{"formula": "Mg2GaPN4", "sg": "Pmn2_1", "xc": "a search for surface states (r2SCAN)", "remark": "may differ on a face or cut of like energy", "theoretical combined extension of occupied and unoccupied surface states into the gap [eV]": 0.47, "theoretical in-gap extent of occupied surface states above the bulk VBM [eV]": 0.00, "theoretical in-gap extent of unoccupied surface states below the bulk CBM [eV]": 0.47}
{"formula": "BeSiN2", "sg": "Pmc21", "xc": "a search for surface states (r2SCAN)", "theoretical combined extension of occupied and unoccupied surface states into the gap [eV]": 0.28, "theoretical in-gap extent of occupied surface states above the bulk VBM [eV]": 0.06, "theoretical in-gap extent of unoccupied surface states below the bulk CBM [eV]": 0.22}
{"formula": "Mg3PN", "sg": "Pnma", "case": "face: (0 0 1), atoms: as cut", "xc": "a search for surface states (r2SCAN)", "theoretical combined extension of occupied and unoccupied surface states into the gap [eV]": 1.70, "theoretical in-gap extent of occupied surface states above the bulk VBM [eV]": 0.33, "theoretical in-gap extent of unoccupied surface states below the bulk CBM [eV]": 1.37}
{"formula": "MgSiAs2", "sg": "Pna2_1", "xc": "a search for surface states (r2SCAN)", "remark": "may differ on a face or cut of like energy", "theoretical combined extension of occupied and unoccupied surface states into the gap [eV]": 0.36, "theoretical in-gap extent of occupied surface states above the bulk VBM [eV]": 0.00, "theoretical in-gap extent of unoccupied surface states below the bulk CBM [eV]": 0.36}
{"formula": "MgBeTe2", "sg": "I-42d", "xc": "a search for surface states (r2SCAN+rVV10)", "remark": "may differ on a face or cut of like energy", "theoretical combined extension of occupied and unoccupied surface states into the gap [eV]": 0.00, "theoretical in-gap extent of occupied surface states above the bulk VBM [eV]": 0.00, "theoretical in-gap extent of unoccupied surface states below the bulk CBM [eV]": 0.00}
{"formula": "MgBe4Te5", "sg": "Cmc2_1", "xc": "a search for surface states (r2SCAN+rVV10)", "remark": "may differ on a face or cut of like energy", "theoretical combined extension of occupied and unoccupied surface states into the gap [eV]": 0.11, "theoretical in-gap extent of occupied surface states above the bulk VBM [eV]": 0.00, "theoretical in-gap extent of unoccupied surface states below the bulk CBM [eV]": 0.11}
{"formula": "SrCa2Pb4S7", "sg": "C2/m", "xc": "a search for surface states (r2SCAN+rVV10)", "remark": "may differ on a face or cut of like energy", "theoretical combined extension of occupied and unoccupied surface states into the gap [eV]": 0.03, "theoretical in-gap extent of occupied surface states above the bulk VBM [eV]": 0.00, "theoretical in-gap extent of unoccupied surface states below the bulk CBM [eV]": 0.03}
{"formula": "zinkosite (ZnSO4)", "xc": "a search for surface states (r2SCAN)", "remark": "the crystal distorts in a learned potential", "theoretical combined extension of occupied and unoccupied surface states into the gap [eV]": 0.39, "theoretical in-gap extent of occupied surface states above the bulk VBM [eV]": 0.39, "theoretical in-gap extent of unoccupied surface states below the bulk CBM [eV]": 0.00}
{"formula": "ordered BeTe0.25Se0.75", "sg": "Pmn2_1", "xc": "a search for surface states (r2SCAN+rVV10)", "remark": "may differ on a face or cut of like energy", "theoretical combined extension of occupied and unoccupied surface states into the gap [eV]": 0.23, "theoretical in-gap extent of occupied surface states above the bulk VBM [eV]": 0.00, "theoretical in-gap extent of unoccupied surface states below the bulk CBM [eV]": 0.23}
{"formula": "BeSi4O9", "sg": "C2", "xc": "a search for surface states (r2SCAN)", "theoretical combined extension of occupied and unoccupied surface states into the gap [eV]": 0.93, "theoretical in-gap extent of occupied surface states above the bulk VBM [eV]": 0.45, "theoretical in-gap extent of unoccupied surface states below the bulk CBM [eV]": 0.48}